{"compound": "Ta_Mo defect in freestanding single-layer 2H-MoS2 at +4% biaxial strain", "method": "HSE", "remark": "such sites, shapes and spins missed their lab check", "net spin moment (charge +1) [μB]": 0.0, "distance from the Ta atom to its nearest neighbour, S (charge +1) [Å]": 2.46, "Bader charge of the Ta atom (charge +1) [e]": 1.95, "net spin moment (charge 0) [μB]": 1, "distance from the Ta atom to its nearest neighbour, S (charge 0) [Å]": 2.47, "Bader charge of the Ta atom (charge 0) [e]": 1.95}
{"compound": "CH3C(O)2CHC(CH3)O/Mo(110) adsorption system", "method": "optB88-vdW//rev-vdW-DF2", "remark": "the same calculation in rev-vdW-DF2 missed its lab check", "formation energy (against CH4(g), H2O(g) and H2(g)) [eV]": 1.56}
{"compound": "gaseous SeEtCl", "system": "name: chloro(ethyl)selenium", "method": "binary-encounter-Bethe (BEB) theory on Hartree-Fock orbitals with an ωB97M-V threshold", "remark": "not checked against measurements", "total electron-impact ionization cross section at 10 eV [Å²]": 0.311, "total electron-impact ionization cross section at 12 eV [Å²]": 0.850, "total electron-impact ionization cross section at 15 eV [Å²]": 2.18, "total electron-impact ionization cross section at 20 eV [Å²]": 5.13, "total electron-impact ionization cross section at 30 eV [Å²]": 9.12, "total electron-impact ionization cross section at 50 eV [Å²]": 12.2}
{"compound": "the gas-phase reaction Hf(NEt2)4 → Hf(NHEt)(NEt2)3 + C2H4", "method": "ωB97M(2)//PBE0-D3(BJ)", "remark": "not checked against measurements", "activation enthalpy at 298 K (one step) [kJ/mol]": 265.6}
{"compound": "α-quartz SiO2", "space_group": "P3221", "system": "interstitial Ag", "method": "r²SCAN", "remark": "the spin is unsure; a lower state may be missing", "unpaired electrons (charge +2)": 1, "unpaired electrons (charge +1)": 0.0, "unpaired electrons (charge -1)": 0.0, "local moment on the Ag atom (charge +2, in its PAW sphere) [μB]": 0.46}
{"compound": "Ge", "space_group": "Fd-3m", "system": "under a constant hydrostatic pressure of 8 GPa, in tension along [100], other stresses relaxed, stress and strain counted from the hydrostatic state", "method": "r²SCAN", "remark": "past the first instability in r2SCAN", "lowest phonon frequency (over a small supercell's wavevectors without the translations, negative if imaginary, at 22.5% tensile strain) [THz]": 1.33}
{"compound": "contact between two (110) faces of MoSi2 in the C11b structure separated by 2.8 chlorine atoms per square nanometre", "system": "listed from the bottom up, close-packed rows parallel", "method": "r²SCAN", "remark": "an idealized interface", "net Bader charge per area of the Cl [e/nm²]": -2.3}
{"compound": "Al", "space_group": "Fm-3m", "system": "Au on Al's site at the top of the slip by 1/6[11-2] on (111)", "method": "RPBE on r2SCAN geometries", "remark": "not checked against measurements", "segregation energy (on the site nearest the fault plane, negative if bound) [eV]": -0.034}
{"compound": "amorphous InZnO_x (In/Zn = 1/1)", "system": "O atom (bonded to 2 In and 2 Zn; 3.40 Å from the defect) at interstitial H (charge -1; as H on metal; nearest metals Zn at 1.6 Å, In at 2.1 Å, In at 2.3 Å, Zn at 2.6 Å and Zn at 3.1 Å)", "method": "r²SCAN", "remark": "such values missed their lab check; a learned potential made the glass; usually not the lowest form at this charge; includes a lasting rearrangement of the glass", "quadrupole coupling C_Q of ¹⁷O [MHz]": -1.71, "field-gradient asymmetry η": 0.83}
{"compound": "gaseous SiBr", "system": "name: bromosilylidyne radical", "method": "ωB97X-D3(BJ)", "zero-point energy [eV]": 0.027, "harmonic wavenumber [cm-1]": 436}
{"compound": "cubic MgO", "space_group": "#225", "system": "O primary knock-on atom (PKA), bonded to 6 Mg, 184-atom cell at 0 K, kicked about 3° off [100], 3° from pointing at a bonded neighbour, on a line that passes 0.1 Å from the Mg atom 2.1 Å ahead", "method": "r2SCAN molecular dynamics", "greatest kinetic energy of any other atom (after a recoil of 11.9 eV) [eV]": 6.2, "greatest kinetic energy of any other atom (after a recoil of 20.6 eV) [eV]": 12.4, "greatest kinetic energy of any other atom (after a recoil of 29.7 eV) [eV]": 19.2, "greatest kinetic energy of any other atom (after a recoil of 42.8 eV) [eV]": 29.5, "greatest kinetic energy of any other atom (after a recoil of 61.6 eV) [eV]": 44.3, "greatest kinetic energy of any other atom (after a recoil of 74 eV) [eV]": 54.3}
{"compound": "amorphous In-Ga-Zn oxide (In:Ga:Zn = 2:1:1)", "system": "mean spectrum of 8 random O atoms, defect-free, quenched sample 4, 1 eV broadening, energy scale calibrated to ZnO's measured peak", "method": "LAK with a full core hole on r2SCAN geometries", "remark": "not checked against measurements; a learned potential made the glass", "peak cross-section of the O K-edge absorption (1st of 2 peaks) [Mb]": 0.86, "peak cross-section of the O K-edge absorption (2nd of 2 peaks) [Mb]": 0.69}
{"compound": "underdense amorphous InGaZnO4 of density 4.75 g/cm³", "system": "O atom (bonded to 1 In and 2 Ga; 2.64 Å from the defect) at an O vacancy holding two H (charge +2; as one H on metal and a hydroxyl; the missing O was bonded to 2 In, 1 Ga and 1 Zn; nearest metals Ga at 1.9 Å, In at 2.2 Å, In at 2.6 Å, Zn at 2.6 Å and Zn at 3.5 Å)", "method": "r²SCAN", "remark": "not checked against measurements; a learned potential made the glass; without the cell's charged background, about 0.2 eV higher per unit of positive charge; with the core hole its sign may differ", "initial-state O 1s binding-energy shift (relative to its element's mean in the defect-free film) [eV]": 0.22, "initial-state O 1s binding-energy shift (relative to the same atom without the defect) [eV]": 0.23}
{"compound": "monoclinic HfO2", "space_group": "P21/c", "system": "Cu on Hf's site, charge +1, spin 1, about C1 symmetry, nucleus: Cu with 4 O at 1.80 to 1.84 Å, part of the defect, 1.84 Å from the atom with the most spin", "method": "HSE", "remark": "transition-metal guests' couplings missed their lab check; a lower, rearranged state exists; the ground state is unsure", "isotropic ⁶³Cu hyperfine coupling a [MHz]": -49.0, "axial ⁶³Cu hyperfine coupling b (A∥ = a + 2b) [MHz]": 8.92}
{"compound": "aqueous cleavage of the Sn-O bond of Sn(OH)3-OZn(OH)(H2O)2 (a cluster model of an oxide of In, Ga, Zn or Sn, such as IGZO or ITO) by HF2⁻", "system": "3 further explicit waters, etchant at 1 mol/L, a path on which the metal first binds the new group", "method": "ωB97M-V/SMD//B3LYP-D4", "remark": "this method missed its lab check; the metal has fewer neighbors than in many solids, so may react far more easily than its film; the metal may hold too few waters; ωB97M-V's barriers on metals are below measured ones; forms with a further bridge, which can be much lower, were left out", "gas-phase electronic part of the Gibbs energy barrier at 25 °C [kJ/mol]": 94.3, "continuum solvation part of the Gibbs energy barrier at 25 °C [kJ/mol]": -26.5, "zero-point part of the Gibbs energy barrier at 25 °C [kJ/mol]": -0.7, "thermal enthalpy part of the Gibbs energy barrier at 25 °C [kJ/mol]": -2.0, "entropic (-TΔS) part of the Gibbs energy barrier at 25 °C [kJ/mol]": 1.7}
{"compound": "substitutional chlorine impurity (Cl_O) in an amorphous oxide of In and Ga in the atomic ratio 1:1", "system": "at an O site originally bonded to Ga at 1.84 Å, Ga at 1.84 Å, In at 2.18 Å, Fermi level at the conduction band minimum, against ½Cl2 and ½O2", "method": "HSE", "remark": "a learned potential made the glass; not checked against measurements; one site in one model", "formation energy (charge +1) [eV]": 2.21}
{"compound": "β-Si3N4(0001) with 6.0 NH2 and 6.0 NH per nm²", "system": "reaction Mo(CO)6 → Mo(CO)5* + CO (neutral ligand's displacement), 1.50 nm² cell", "method": "RPBE//r2SCAN+rVV10", "remark": "not checked against measurements", "adsorption energy before reaction (negative if bound) [eV]": 0.25, "reaction energy (from the separated reactants to the separated products) [eV]": 1.25, "reaction energy (from the separated reactants to the separated products, at the best site found) [eV]": 0.96, "reaction energy (from the separated reactants to the adsorbed products, before desorption) [eV]": 1.30, "desorption energy of the gaseous product [eV]": -0.05}
{"compound": "wurtzite BeO", "system": "substitutional B on the Be site, charge -1, B relaxed off the site", "method": "GGA-PBEsol", "distance from B to O (the 4th nearest O among the neighbors of B and of its starting site) [Å]": 2.66, "stretching force constant between B and O (the 4th nearest O among the neighbors of B and of its starting site) [eV/Å²]": -1.0}
{"compound": "gas-phase dissociative ionization e⁻ + HfCpH2 → HfCpH⁺ + H + 2 e⁻", "method": "r2SCAN-D4//ωB97X-D3(BJ)", "remark": "not checked against measurements", "thermochemical threshold energy at 0 K [eV]": 9.27}
{"compound": "clean (111) surface of copper", "system": "pentakis(dimethylamido)tantalum adsorbed, 0.88 nm² cell, gas at 10 Pa", "method": "transition-state theory on r2SCAN+rVV10", "remark": "crowded by its periodic images", "log10 of the equilibrium fractional coverage by the intact molecule, ignoring reactions (250 °C)": -1.7}
{"compound": "LaAlO3 perovskite", "system": "(001) film at 0% biaxial strain, space group C2/c", "method": "r2SCAN+rVV10", "remark": "not checked against measurements; its symmetry isn't settled", "strain energy relative to the stress-free cell [meV per formula unit]": 0.2, "mean in-plane stress (positive if tensile) [GPa]": 0.1}
{"compound": "cubic NiAl", "space_group": "#221", "system": "step running parallel to [011] on Al-terminated (100) terraces, unreconstructed, one layer high, from the vicinal (2 -1 1) surface with terraces 4.0 Å wide, second lowest-energy edge termination in PBEsol at midway chemical potentials, whose least coordinated atom is Ni with 8 neighbours, with 1 fewer Al atom per period than the crystal and its terraces would have", "method": "GGA-PBEsol", "lowering of the step energy by relaxation (per period) [meV]": 147, "number of missing neighbours per period (within 2.98 Å, beyond the terraces')": 4, "step period [Å]": 4.05, "step height [Å]": 2.86}
{"compound": "gas-phase dissociative ionization e⁻ + Ni(OH)(acac) → Ni(acac)⁺ + OH + 2 e⁻", "system": "acac: acetylacetonato", "method": "ωB97M-V//ωB97X-D3(BJ)", "remark": "not checked against measurements", "thermochemical threshold energy at 0 K [eV]": 10.78}
{"compound": "Si on an outer site of N in free-standing monolayer WSi2N4", "method": "HSE", "remark": "depends on the cell's size; not checked against measurements", "formation energy when neutral (from diamond-structure Si and N2 gas) [eV]": 5.40}
{"compound": "amorphous GaZnO_x (Ga/Zn = 5/1)", "system": "Ga atom (bonded to 5 O; 2.79 Å from the defect) at interstitial H (charge +1; as a hydroxyl; nearest metals Ga at 2.4 Å, Ga at 2.6 Å, Ga at 2.6 Å, Ga at 2.8 Å and Ga at 3.4 Å)", "method": "r²SCAN", "remark": "not checked against measurements; a learned potential made the glass; includes a lasting rearrangement of the glass; without the cell's charged background, about 0.2 eV higher per unit of positive charge; with the core hole its sign may differ", "initial-state Ga 1s binding-energy shift (relative to its element's mean in the defect-free film) [eV]": -0.43, "initial-state Ga 1s binding-energy shift (relative to the same atom without the defect) [eV]": -0.05}
{"compound": "polar orthorhombic (Pca21) HfO2 with Si on 6.25% of the cation sites", "system": "(111) film at -1% biaxial strain, one quasi-random Hf30Si2O64 cell, single domain, axis 1 the long one and 3 along the polarization as counted from fluorite", "method": "r2SCAN+rVV10", "remark": "not checked against measurements", "piezoelectric constant e33 [C/m²]": -1.69, "piezoelectric constant e31 [C/m²]": -1.80, "piezoelectric constant e32 [C/m²]": -1.37, "piezoelectric constant e15 [C/m²]": -0.34, "piezoelectric constant e24 [C/m²]": 0.92}
{"compound": "amorphous Ga2O3", "system": "O atom (bonded to 3 Ga; 3.84 Å from the defect) at an O vacancy (charge 0; the missing O was bonded to 3 Ga; nearest metals Ga at 1.5 Å, Ga at 1.6 Å, Ga at 2.5 Å, Ga at 3.3 Å and Ga at 3.3 Å)", "method": "r²SCAN", "remark": "such values missed their lab check; a learned potential made the glass", "quadrupole coupling C_Q of ¹⁷O [MHz]": 6.08, "field-gradient asymmetry η": 0.46}
{"compound": "substitutional chlorine impurity (Cl_O) in amorphous In2O3", "system": "at an O site originally bonded to In at 2.05 Å, In at 2.11 Å, In at 2.20 Å, In at 2.23 Å", "method": "r²SCAN", "remark": "a learned potential made the glass; not checked against measurements; one site in one model", "reaction energy of filling the O vacancy (negative if favourable) (from ½Cl2, charge 0 when empty and +1 when filled, Fermi level at the conduction band minimum) [eV]": -1.67, "reaction energy of filling the O vacancy (negative if favourable) (from ½Cl2, charge +2 when empty and +1 when filled, Fermi level at the conduction band minimum) [eV]": -1.15}
{"compound": "amorphous In-Ga-Zn-O (In:Ga:Zn = 1:1:4)", "system": "Zn atom (neighbours O at 1.99, 2.00, 2.07 and 2.16 Å; H at 1.87 Å; nearest metal Zn at 2.99 Å; 1.87 Å from the defect) at an O vacancy holding two H (charge +1; as two H on metals; the missing O was bonded to 2 In and 2 Zn; nearest metals Zn at 2.0 Å, In at 2.0 Å, Zn at 2.2 Å, In at 2.9 Å and Ga at 3.0 Å)", "method": "LAK on r2SCAN geometries", "remark": "a learned potential made the glass; the structure isn't a minimum in HSE06; the isotropic part lacks core polarization; this form is never the stable one in HSE06", "isotropic ⁶⁷Zn hyperfine coupling [MHz]": -16.1, "principal ⁶⁷Zn hyperfine value (smallest in size) [MHz]": -4.8, "principal ⁶⁷Zn hyperfine value (middle in size) [MHz]": -18.1, "principal ⁶⁷Zn hyperfine value (largest in size) [MHz]": -25.2}
{"compound": "c-Si", "system": "Cu interstitial defect paired with a Zn substitutional, charge -1, atom: Si with 3 Si at 2.34 to 2.36 Å, 1 Zn at 2.43 Å and 1 Cu at 2.57 Å, 2.4 Å from the defect", "method": "PBEsol ΔSCF on r2SCAN geometries", "remark": "such values missed their lab check; one k-point can split like atoms by about 0.3 eV; the frozen core may make Si's shifts 10 to 20% too large; less sure, as charge may have moved towards the hole", "core-level Si 2p binding-energy shift (relative to the perfect crystal) [eV]": -0.67}
{"compound": "first intermediate in the aqueous cleavage of the Sn-O bond of Sn(CH3)(OH)2-OSn(OH)2CH3 (a cluster model of a tin-oxo resist) by H2PO4⁻", "system": "3 further explicit waters, etchant at 1 mol/L, a path on which the metal first binds the new group; at this point: with the bond whole and a new group other than water on the metal", "method": "B3LYP-D4/C-PCM", "Sn-O distance (bond to the leaving group) [Å]": 2.005}
{"compound": "aqueous GeH(GeH3)2-SiH3 + OH⁻ reaction (Ge–Si cleavage, SiGe cluster model)", "system": "3 further explicit waters, etchant at 1 mol/L, direct path with no adduct", "method": "ωB97M-V/C-PCM//B3LYP-D4", "remark": "this method missed its lab check; ωB97M-V's barriers for Ge and SiGe are far above those from measured etch rates", "Gibbs energy barrier at 25 °C (largest rise from the reactants or any minimum reached first) [kJ/mol]": 120.7, "log10 of the Eyring rate per bond in s⁻¹ (25 °C, 1 mol/L of etchant)": -8.4}